First-principles data

| Formula | Space group | System | Functional | Remark | Result |
|---|---|---|---|---|---|
| LiTiPtIn | F-43m | - | PBEsol+DMFT | - | maximum dynamically screened moment of a d shell in the paramagnetic state 0.030 μ_B; largest equal-time local magnetic moment of any d shell 1.643 μ_B |
| NaBrF2 | P63/mmc | - | HSE12 | - | calculated min. direct gap 3.648 eV |
| Ba2MgCdZn2Se6 | C2/m | -1.6% biaxial strain in the (010) plane | DD-RSH-CAM | - | calculated min. direct gap 3.187 eV |
| Sr2Cu3Ge | R-3m | - | PBEsol | - | incompressibility 62 GPa |
| Ti2SnS5Se | P3m1 | - | rVV10 | - | incompressibility 40 GPa |
| CdGaAsS | R3m | - | LDA | - | mean atomic volume 23.1 A^3/atom |
| Sc4Ga2CN | P-3m1 | - | HSE06 | - | calculated band gap Eg 0.00 eV |
| SrCdSi | P63/mmc | using the SrAgSi cell parameters | optB86b-vdW | - | calculated band gap Eg 0.00 eV |
| stannite Cu2ZnSiTe4 | I-42m | - | HSE06 | without LO-TO splitting | highest optical phonon frequency at Γ 364 1/cm |
| In4GaAs2Bi3 | R3m | - | PBEsol | - | elastic modulus C44 15.71 GPa; polycrystalline Poisson's ratio ν (Hill average) 0.329; polycrystalline longitudinal sound velocity 3.128 km s⁻¹; isotropic aggregate VS 1.578 km s⁻¹; Debye characteristic temperature from elastic data 164.8 K |
| PbZn3Se2Te2 | Amm2 | - | r2SCAN | - | lowest optical phonon frequency at Γ (imaginary shown as negative) 33.76 1/cm; ⟨ε∞⟩ 8.878; static refractive index n(0) averaged over directions 2.980 |
| ScSbSeTe2 | C2/m | - | rVV10 | - | mean atomic volume 30.9 A^3/atom |